First-principles data

formula; space group; system; method; remark; result
Y₀.₂₅Mg₀.₇₅B₂; P6/mmm, hexagonal; substitutionally disordered alloy; r2SCAN meta-GGA; -; "heat of mixing 19.1 meV/atom; interaction parameter Ω 0.305 eV per shared site; density ρ 3.34 g/cm³; volume in excess of the Vegard's law prediction 1.4 %"
CaZr₀.₅Rh₀.₅O₃; Pnma, orthorhombic; substitutionally disordered alloy; r2SCAN meta-GGA; -; "heat of mixing 19.8 meV/atom; interaction parameter Ω 0.396 eV per shared site; spin magnetisation per atom 0.10 μB/atom; density ρ 5.09 g/cm³; volume in excess of the Vegard's law prediction 0.2 %"
In₁.₇₉₂Al₀.₂₀₈O₃; R3̄c, rhombohedral; substitutionally disordered alloy; r2SCAN meta-GGA; -; "heat of mixing 33.6 meV/atom; interaction parameter Ω 0.899 eV per shared site; density ρ 7.01 g/cm³; volume in excess of the Vegard's law prediction 0.3 %"
Sn₀.₇₄₃Ba₀.₂₅₇Te; Fm3̄m, cubic; substitutionally disordered alloy; r2SCAN+rVV10; -; "heat of mixing 49.3 meV/atom; interaction parameter Ω 0.516 eV per shared site; density ρ 5.94 g/cm³; volume in excess of the Vegard's law prediction 2.0 %"
La₃Ir₀.₇₅Ta₀.₂₅O₇; Cmcm, orthorhombic; substitutionally disordered alloy; r2SCAN meta-GGA; -; "heat of mixing -1.4 meV/atom; interaction parameter Ω -0.081 eV per shared site; spin magnetisation per atom 0.00 μB/atom; density ρ 7.38 g/cm³; volume in excess of the Vegard's law prediction 0.5 %"
Pb₀.₅La₀.₅Se; Fm3̄m, cubic; substitutionally disordered alloy; r2SCAN+rVV10; The cell didn't keep the structure that is given, since its atoms moved up to 1.4 Å from their sites, so its values are those of a distorted form; "heat of mixing 35.7 meV/atom; interaction parameter Ω 0.286 eV per shared site; density ρ 6.98 g/cm³; volume in excess of the Vegard's law prediction 5.2 %"
LuV₀.₂₅P₀.₇₅O₄; I4₁/amd, tetragonal; substitutionally disordered alloy; r2SCAN meta-GGA; -; "heat of mixing 3.6 meV/atom; interaction parameter Ω 0.115 eV per shared site; density ρ 6.46 g/cm³; volume in excess of the Vegard's law prediction 0.1 %"
MnPt₀.₂₅Ir₀.₇₅; P4/mmm, tetragonal; substitutionally disordered alloy; r2SCAN meta-GGA; -; "heat of mixing 27.4 meV/atom; interaction parameter Ω 0.292 eV per shared site; spin magnetisation per atom 0.00 μB/atom; density ρ 14.87 g/cm³; volume in excess of the Vegard's law prediction 0.1 %"
ZnGe₀.₅Si₀.₅P₂; I4̄2d, tetragonal; substitutionally disordered alloy; r2SCAN meta-GGA; -; "heat of mixing 1.3 meV/atom; interaction parameter Ω 0.021 eV per shared site; density ρ 3.80 g/cm³; volume in excess of the Vegard's law prediction 0.0 %"
SrPt0.5Cu1.5Sb2; P4/nmm; random alloy; r2SCAN meta-GGA; The cell didn't keep the structure that is given, since the atoms of one kind of site moved 0.24 Å together, so its values are those of a distorted form; "heat of mixing 4.2 meV/atom; interaction parameter Ω 0.056 eV per shared site; density ρ 7.67 g/cm³; volume in excess of the Vegard's law prediction 0.1 %"
Bi₂S₁.₅Se₁.₅; Pnma, orthorhombic; substitutionally disordered alloy; r2SCAN+rVV10; -; "heat of mixing 7.8 meV/atom; interaction parameter Ω 0.052 eV per shared site; density ρ 7.23 g/cm³; volume in excess of the Vegard's law prediction 0.4 %"
SrHf₀.₅Zr₀.₅O₃; I4/mcm, tetragonal; substitutionally disordered alloy; r2SCAN meta-GGA; The cell didn't keep the structure that is given, since the atoms of one kind of site moved 0.35 Å together, so its values are those of a distorted form; "heat of mixing -4.1 meV/atom; interaction parameter Ω -0.083 eV per shared site; density ρ 6.51 g/cm³; volume in excess of the Vegard's law prediction 0.0 %"